r²SCAN + spin-orbit coupling run on ScPSe2S2 (No. 2), mobile holes (h⁺) finished: Seebeck coefficient S at T = 600 K and doping concentration 1e+18 cm⁻³ = 740 μV K⁻¹, Seebeck coefficient S at T = 600 K and doping concentration 1e+19 cm⁻³ = 542 μV K⁻¹, Seebeck coefficient S at T = 600 K and doping concentration 1e+20 cm⁻³ = 344 μV K⁻¹, Seebeck coefficient S at T = 600 K and doping concentration 1e+21 cm⁻³ = 160 μV K⁻¹
r²SCAN + spin-orbit coupling run on Ga2SiSe (No. 122), mobile holes (h⁺) finished: Seebeck coefficient S at T = 600 K and doping concentration 1e+18 cm⁻³ = 648 μV K⁻¹, Seebeck coefficient S at T = 600 K and doping concentration 1e+19 cm⁻³ = 451 μV K⁻¹, Seebeck coefficient S at T = 600 K and doping concentration 1e+20 cm⁻³ = 263 μV K⁻¹, Seebeck coefficient S at T = 600 K and doping concentration 1e+21 cm⁻³ = 108 μV K⁻¹
HSE06 + spin-orbit coupling run on PdP2O6 (Pmna), holes (remark: The holes are so heavy that they may hop rather than move in bands, which the calculation assumes) finished: Seebeck coefficient S at T = 600 K and doping concentration 1e+18 cm⁻³ = 828 μV K⁻¹, Seebeck coefficient S at T = 600 K and doping concentration 1e+19 cm⁻³ = 630 μV K⁻¹, Seebeck coefficient S at T = 600 K and doping concentration 1e+20 cm⁻³ = 431 μV K⁻¹, Seebeck coefficient S at T = 600 K and doping concentration 1e+21 cm⁻³ = 231 μV K⁻¹
r²SCAN + spin-orbit coupling run on KZn2(BO3)Br2 (No. 155), n-type carriers finished: Seebeck coefficient S at T = 600 K and doping concentration 1e+18 cm⁻³ = -480 μV K⁻¹, Seebeck coefficient S at T = 600 K and doping concentration 1e+19 cm⁻³ = -285 μV K⁻¹, Seebeck coefficient S at T = 600 K and doping concentration 1e+20 cm⁻³ = -114 μV K⁻¹